Compound & Symmetry & Method & DOS near E$_F$ (about ±0.2 eV) [states/eV per atom] \\
\hline
orthorhombic LaNi$_2$OP & Cmcm, No. 63 & DFT (LDA) & 0.466 \\